formula  case  method  remark  quadrupole coupling C_Q of ⁷¹Ga [MHz]
amorphous form of Ga2O3  Ga atom (bonded to 4 O at 1.86 to 1.90 Å) (the higher in coupling of 2 such), defect-free, quenched sample 3  LAK on r2SCAN geometries  such values missed their lab check; a learned potential made the glass  18.9